Formula, Space group, Case, Functional, Remark, Result
LaNiBi, P63/mmc, "Cd substituting for Bi, 1 in 12", DFT-PBEsol, "doubtful: the cells may differ in a second way, such as a distortion that only some of them made, so their differences needn't come from the stated change", density of states within about 0.4 eV of the Fermi energy 0.620 states/eV per atom
Sc₂Pd₂Ge, "C2/c, no. 15", -, DFT-r2SCAN, -, volume per atom 17.6 A^3/atom
Ta₂W, "P3̄m1, no. 164", "(101̄1) facet, 9.2 Å thick film", DFT-r2SCAN, -, vacuum work function 3.39 eV
Ta3W2Mo, Cmmm, "Ag substituting for Mo, 25% Ag", OFR2, -, density of states within about 0.4 eV of the Fermi energy 0.678 states/eV per atom
Mo₄S₅Se₂Te, "Pm, no. 6", "free-standing 2D crystal, thickness of 2 layers", PET-MAD-S 1.6+D3(BJ) (machine-learned potential), -, cleaving energy 0.45 J/m²
BaNiGe, "Pnma, no. 62", "(010) facet, 4.2 Å thick film", HISS+SOC, doubtful: it includes the strain energy of another functional's geometry, surface energy 1.03 J/m²
SrPt₂CuSi₂, "P3̄m1, no. 164", "As_Si, on 1 of 8 sublattice sites", HISS, -, density of states within about 0.4 eV of the Fermi energy 0.256 states/eV per atom
RaI₄, "P1̄, no. 2", "S_I (site 2 of 4), on 1 of 24 sublattice sites", DFT-PBEsol, -, substitution energy 1.60 eV
MgCd3S3Te, Cm, "As substituting for Te (next to 3 Cd and 1 Mg), 1 in 4", DFT-PBEsol, -, calculated max. energy gap near EF 0.292 eV; calculated electronic gap between occupied and empty levels 0.000 eV
Cd₃ZnTe₃Se, "Cm, no. 8", -, DFT-PBEsol, -, volume per atom 30.7 A^3/atom
HfNH, "F4̄3m, no. 216", "As_N, doped with 7.69% arsenic", mBJ, -, calculated max. energy gap near EF 2.581 eV; calculated electronic gap between occupied and empty levels 2.581 eV
CaRh₆As₄, "P6̄m2, no. 187", "Bi_As (9-fold site), on 1 of 12 sublattice sites", DFT-r2SCAN, -, substitution energy 1.98 eV
Cu3PS4, I-42m, "As substituting for P, 1 in 4", DFT-r2SCAN, -, substitution energy 0.72 eV
Cs₂Tl₃Cl₅, "C2/m, no. 12", "(100) facet, 20.0 Å thick film", DFT-r2SCAN, -, calculated minimum direct band gap 3.280 eV
La₆CuAuAl₆Si₄, "P6̄2m, no. 189", -, DFT-r2SCAN, -, volume per atom 22.4 A^3/atom
NiAl2O4, I41/amd, "Se substituting for Ni, 1 in 4", vdW-DF-cx, -, density of states within about 0.4 eV of the Fermi energy 0.306 states/eV per atom; spin polarization near the Fermi level -71.54 %; net μ_spin per cell 5.717 μB; max. atomic spin moment ms 1.586 μB
Ta₂InSe₂S₂, "Imm2, no. 44", "(100) facet, 8.5 Å thick film", PET-OMAD-S (machine-learned potential), -, surface energy 1.05 J/m²
SiSSe, "P1̄, no. 2", "Cl_S, on 1 of 12 sublattice sites", HSE06+D3(BJ), doubtful: it includes the strain energy of another functional's geometry, substitution energy 1.08 eV
ScNbPd6, P4/mmm, "Au substituting for Pd (next to 4 Nb and 8 Pd), 1 in 24", DFT-HSE06, -, substitution energy 1.06 eV
MnFe, "P6̄m2, no. 187", "Al_Fe, on 1 of 18 sublattice sites", BEEF-vdW, -, density of states within about 0.4 eV of the Fermi energy 1.324 states/eV per atom
Co₄Pd, "P3̄m1, no. 164", "(101̄1) facet, 8.8 Å thick film", DFT-r2SCAN, -, surface energy 2.09 J/m²
BaRh₂In, "P6₃/mmc, no. 194", -, r2SCAN+D3(BJ)-ATM, -, density of states within about 0.2 eV of the Fermi energy 0.702 states/eV per atom
Hf₃Si₃N₈, "C2, no. 5", "neutral V_Si (site 2 of 2), 28-site supercell, all Δμ = 0 relative to the elemental phases", DFT-r2SCAN, "doubtful: the cell, or its vacuum, may be too small for this result", ΔEf 8.32 eV
Ca₃Pt₄Si₂, "C2/m, no. 12", -, DFT-r2SCAN, -, cell length a 10.62 angstrom; b-axis lattice constant 4.252 angstrom; unit cell dimension c 8.369 angstrom; theoretical density 8.882 g/cm3; mean nearest-neighbour (NN) spacing 2.565 angstrom; angle β between the conventional lattice vectors a and c 108.8 degrees